DFT results

crystal, symmetry, case, method, remark, result, observed
ordered MoSSe₀.₅Te₀.₅, "Cm, No. 8", -, PBE+D3(BJ), -, lattice constant a 12.68 Å; lattice constant b 3.270 Å; lattice constant c 5.649 Å; density 6.627 g/cm³; mean distance to the nearest neighbour 2.476 Å; β of the conventional cell 98.32 °, -
ordered Ga₀.₈Al₀.₂As, "Cm, No. 8", "(0 1 0) surface, slab thickness = 8.2 Å", HSE06@PBE, -, calculated band gap 1.68 eV, "Ga0.8Al0.2As (alloy, F-43m): band gap = 1.76 eV (film, low temperature, -400 mV bias, photocurrent onset)"
ordered Sn₀.₂₅Si₀.₂₅Ge₀.₅, "P-4m2, No. 115", -, PBEsol, -, density of states within about 0.4 eV of the Fermi level 0.073 states/eV per atom; energy of mixing from SiGe and SnGe in the F-43m structure 46.19 meV/atom, -
PdNiGe, P4/nmm, -, optB88-vdW, -, density of states within about 0.4 eV of the Fermi level 0.232 states/eV per atom, -
Ga3Al3As3Sb2P, P31m, -, MACE-MPA-0+D3(BJ) (machine-learned potential), -, bulk modulus 75 GPa, -
ordered Hf₀.₅Zr₀.₅O₂, -, "slab cut parallel to the (001) plane, ~8 Å thick ({101} of the parent tetragonal lattice)", LDA, -, electron affinity 3.37 eV, -
NiZnSn₂, "P-3m1, No. 164", -, LDA, -, volume 18.1 Å³/atom, -
ordered CrSe₀.₅Te₀.₅, "P4mm, No. 99", -, PBE, -, net moment 0.14 μB/atom, -
Al4P3As, R3m, "(11-20) surface, 7.9 Å film", PBE, -, surface energy 0.81 J/m2, -
NbWMo2S8, P3m1, "Bi substituting for Mo (site 2 of 2), 1 in 6", PBE+D3(BJ), -, substitution energy 5.33 eV, -
VSiC₂, "P3m1, No. 156", "(11-20) surface, slab thickness = 4.7 Å", r2SCAN, -, density of states within about 0.2 eV of the Fermi level 0.368 states/eV per atom, -
Sr2MgB2S6, C2/m, "(100) surface, 9.7 Å film", PBE, doubtful: it includes the strain energy of another functional's geometry, surface energy 0.50 J/m2, -
α-Zr, -, "(10-10) surface, slab thickness = 16.5 Å", PBE, -, density of states within about 0.2 eV of the Fermi level 1.197 states/eV per atom, -
W2C, P-31m, "B substituting for C (site 1 of 2), 1 in 9", PBEsol, doubtful: it includes the strain energy of another functional's geometry, substitution energy 0.01 eV, -
Cu₂As, "P4/nmm, No. 129", "(0 0 1) surface, slab thickness = 17.8 Å", PBE, -, mean distance to the nearest neighbour 2.527 Å; distance between the film's outermost nuclei 15.59 Å; shortest distance between two atoms 2.448 Å, -
SnC, "P6₃mc, No. 186", "(10-10) surface, d_slab = 9.2 Å, hydrogen termination", HSEsol, -, ionization energy 5.06 eV, -